Calculated properties

* amorphous InGaZnO4 of low density (5.24 g/cm³), Zn atom (bonded to 5 O; 3.77 Å from the defect) at interstitial H (charge +1; as a hydroxyl; nearest metals Zn at 2.5 Å, Zn at 2.6 Å, Zn at 2.6 Å, In at 2.7 Å and In at 3.2 Å): r2SCAN meta-GGA (remark: not checked against measurements; a learned potential made the glass; includes a lasting rearrangement of the glass; without the cell's charged background, about 0.2 eV higher per unit of positive charge; with the core hole its sign may differ) Zn 1s binding energy shift in the initial-state approximation, relative to the Zn mean in the pristine film 0.14 eV, initial-state Zn 1s core-level shift (CLS) from the same atom's binding energy in the pristine structure 0.09 eV
* a-HfO2 with a surface OH coverage of 6.7 per nm², reaction [C6H5N]H* + Hf(NMe2)4 → [C6H5N]Hf(NMe2)3* + HNMe2 (Hf(NMe2)4 = tetrakis(dimethylamido)hafnium) at a full inhibitor layer of aniline (bound by aniline + OH* → C6H6N* + H2O; 4.2 per nm²), A = 1.19 nm² per cell: optB88-vdW//r2SCAN+rVV10 (remark: not checked against measurements; one patch of a glass that a learned potential made) E(separated products) − E(separated reactants) 0.88 eV
* wurtzite GaN with Li on 4.17% of the cation sites and Hf on 8.33% of the cation sites, stress-free, one quasi-random Ga42Hf4Li2N48 cell: HSE06 hybrid DFT (remark: this method missed its lab check) calculated E_gap (counting any defect levels) 2.76 eV
* Ir (single atom) / free-standing pristine 1L GaS: rev-vdW-DF2 on r2SCAN+rVV10 geometries (remark: not checked against measurements) penetration barrier through the sheet from the most stable site 2.53 eV
* Si36N22C28H54 model of a-SiCN:H at 39 at% H, reaction Si-C + H2 → Si-H + H-C of one molecule with one Si-C bond, at one 1.89 Å bond picked as typical, with the attacked Si bonded to 1 N and 3 C, and the leaving C to 4 Si at angles of 89°, 104° and 132° to the bond, at the transition state: r2SCAN+rVV10 (remark: the glass is a bond-switching model) imaginary vibrational frequency with the remaining glass atoms frozen 1131 cm^-1, leaving-group distance d(Si–C_lg) at the attacked Si 2.45 Å, distance of the molecule's attacking hydrogen atom from the attacked silicon atom 1.81 Å, distance of the transferred hydrogen from the incoming molecule's attacking hydrogen 0.98 Å, d(C_leaving–H_transferred) 1.41 Å
* gaseous GaMeCl2, name: dichloro(methyl)gallium: B2GP-PLYP-D3(BJ)//ωB97X-D3(BJ) ionisation energy (vertical) 11.04 eV
* fragmentation of adsorbed Al(CH3)I2 into AlI2 and CH3 adspecies on Al-terminated Al3Ta(110): rev-vdW-DF2 (remark: the saddle has no imaginary mode on a rigid slab) length of the breaking Al-C bond in the transition state 3.63 Å, Bader charge on the adsorbate in the transition state (net) -1.29 e, ZPE correction to the forward barrier -0.04 eV
* bare Ir(111) surface, surface area of 0.76 nm² per cell: rev-vdW-DF2//r2SCAN+rVV10 electron work function 5.77 eV
* beryllium–zirconium neutral-atom pair in isolation, μ < 0 if Zr is δ−, lowest-energy electronic solution found: scalar-relativistic r2SCAN dipole moment at a separation of 1.4 Å 3.83 D, dipole moment at a separation of 1.5 Å 3.51 D, dipole moment at a separation of 1.6 Å 3.40 D, dipole moment at a separation of 1.8 Å 4.04 D, dipole moment at a separation of 2 Å 3.26 D, dipole moment at a separation of 2.2 Å 2.17 D
* Al(CH3CH(CH2)CH3)2(CH3) adsorbed on Al-terminated Al3Ti(110): rev-vdW-DF2 (remark: this method missed its lab check on binding energies; some starts fell apart, so it may be short-lived) harmonic free energy of adsorption at 10 Pa and 200 °C 0.47 eV, harmonic free energy of adsorption at 10 Pa and 300 °C 0.78 eV, harmonic free energy of adsorption at 10 Pa and 400 °C 1.08 eV
* polar orthorhombic (Pca21) ZrO2 with Ce on 12.5% of the cation sites, with the dopants filling adjacent cation planes in turn, normal to the polar phase's c axis, stress-free, Zr28Ce4O64 cell: r2SCAN+rVV10 V/N_cation 34.87 Å³, mean polar shift of the anions from ideal fluorite positions 0.261 Å
* the gas-phase dissociative electron attachment e⁻ + AlOBr → AlBr + O⁻: B2GP-PLYP-D3(BJ)//ωB97X-D3(BJ) (remark: not checked against measurements) thermodynamic threshold (T = 0 K) 3.03 eV
* CaTiO3 perovskite containing 1 calcium vacancy and 1 oxygen vacancy per 8 formula units, minimum-energy configuration among those sampled, fully optimized, Pm symmetry, a ≤ b ≤ c in pseudocubic notation, monodomain, clamped-cell response at 0 K: DFT-LDA (remark: the same calculation in r2SCAN+rVV10 missed its lab check; functionals disagree over twofold along one direction; functionals give different space groups; the cell is polar, so this may be a frozen ferroelectric's response; r2SCAN+rVV10 overestimates undoped CaTiO3's permittivity) average static dielectric constant 123, static εr (E ∥ a) 66.3, static relative permittivity along the b axis 49.7, total (ionic + electronic) dielectric constant in the c direction 254
* single adatom of Mo on Ru(0001) with one quarter of its top-layer sites taken by Sn: DFT (PBEsol) (remark: the same calculation in r2SCAN+rVV10 missed its lab check on metal adatoms; the added element's arrangement is assumed) ΔE_ads from the free atom (negative = exothermic) -5.608 eV
* intermediate of the gas-phase oxidative addition Ru(dmbd)(CO)2 + HCl → RuH(dmbd)Cl(CO)2, singlet, with both the old and the new bonds; dmbd: 2,3-dimethylbutadiene: ωB97X-D3(BJ) chlorine–hydrogen distance for the bond that the reaction cleaves 1.35 Å, MBO(Cl–H) for the bond broken during the reaction 0.77, Ru–Cl distance (bond formed in the reaction) 2.67 Å, bond order (Mayer) of the Ru–Cl bond formed on going from reactants to products 0.35, Ru–H distance (bond formed in the reaction) 1.98 Å, bond order (Mayer) of the Ru–H bond formed on going from reactants to products 0.17
* gaseous InMeI, name: iodo(methyl)indium: ωB97M-V without VV10//ωB97X-D3(BJ) μ 2.97 D
* a-Al2O3 with a surface OH coverage of 7.2 per nm², reaction [C4H9O3P]H* + Hf(NMe2)4 → [C4H9O3P]Hf(NMe2)3* + HNMe2 (Hf(NMe2)4 = tetrakis(dimethylamido)hafnium) at a full inhibitor layer of butylphosphonic acid (bound by BuPO3H2 + OH* → PC4H10O3* + H2O; 5.4 per nm²), A = 1.11 nm² per cell: r2SCAN+rVV10 (remark: not checked against measurements; one patch of a glass that a learned potential made; the reference layer relaxed to a lower form; the slab has a lower form; the top may be a constrained point on the way into the layer) TS energy relative to separated reactants 0.31 eV
* cubic AlIr in Pm-3m, Al self-interstitial: LAK + defect scattering theory (remark: not checked against measurements; a host atom left its site as it relaxed; spin-orbit coupling would change it; another form may be the real one) residual resistivity per atomic percent in the dilute limit 28.7 μΩ cm per at.%
* SiH(CH3)3 + Zn(C2H5)2 → SiH(CH2CH3)(CH3)2 + Zn(C2H5)(CH3) (gas-phase ligand exchange): CCSD(T)//ωB97X-D3(BJ) (remark: not checked against measurements) H(products) − H(reactants) at 298 K -7.6 kJ/mol
* amorphous In-Ga oxide (In:Ga = 1:1), Ga atom (with a share of the trapped electrons; neighbours O at 1.87, 1.87 and 1.96 Å; nearest metal Ga at 2.50 Å; 1.51 Å from the defect) at an O vacancy (charge 0; the missing O was bonded to 3 Ga; nearest metals Ga at 1.5 Å, Ga at 1.7 Å, Ga at 2.5 Å, In at 3.0 Å and Ga at 3.3 Å): r2SCAN meta-GGA (remark: a learned potential made the glass) s-electron gain inside the atomic sphere vs. the same atom with no defect 0.10
* amorphous InGaZnO_x (In/Ga/Zn molar ratio 5/1/6), O atom (bonded to 3 In; 3.08 Å from the defect) at an O vacancy (charge +2; the missing O was bonded to 2 In and 2 Zn; nearest metals In at 2.5 Å, Zn at 2.6 Å, Zn at 2.6 Å, Zn at 2.6 Å and In at 2.7 Å): r2SCAN meta-GGA (remark: such values missed their lab check; a learned potential made the glass; the sign means little, as η is near 1) ¹⁷O NMR quadrupolar coupling parameter C_Q -3.34 MHz, quadrupolar asymmetry 0.95
* bare Mo(110), reaction MoCl5 → MoCl4* + Cl* at a full inhibitor layer of methanesulfonic acid (bound by MeSO3H → CH3SO3* + ½ H2; 5.9 per nm²), 1.54 nm² cell, gas at 10 Pa: transition-state theory on optB88-vdW//r2SCAN+rVV10 (remark: not checked against measurements; each molecule is taken to wait as the bound ion; the adsorbed precursor is ionized, so this holds only at about one per cell; the inhibitors move aside, over an unknown barrier; the product can fall back, so it assumes a further step that takes 1 s; with estimated vibrations) log₁₀ of the net reaction rate per surface site (s⁻¹) at 250 °C, side reactions ignored -19.5, log₁₀ of the net reaction rate per surface site (s⁻¹) at 400 °C, side reactions ignored -18.3, log₁₀ of the net reaction rate per surface site (s⁻¹) at 550 °C, side reactions ignored -17.5
* Zr substituting for W in free-standing monolayer 2H-WSe2: r2SCAN+rVV10 (remark: such values missed their lab check) (0/+) defect level above the top of the valence band -0.19 eV, (0/+) defect level below the bottom of the conduction band 1.89 eV, (+1/0) charge transition level relative to the vacuum level -5.53 eV, (-/0) defect level above the top of the valence band 0.58 eV, (-/0) defect level below the bottom of the conduction band 1.12 eV, (0/-1) charge transition level relative to the vacuum level -4.76 eV
* a-SiBCN containing 8 at.% H (Si28B24N54C8H10 cell), reaction Si-C + HBr → Si-Br + H-C of one molecule with one Si-C bond, search over bonds of this kind, lowest result: PBE0-D3(BJ) on r2SCAN+rVV10 geometries (remark: the same calculation in r2SCAN+rVV10 missed its lab check on reaction energies; the glass is a bond-switching model; this glass's gap and easiest reactions may be those of defects; the attacked bond doesn't fully break) net reaction energy E_rxn (reference: molecule in vacuum and empty glass matrix, negative values favorable) -2.86 eV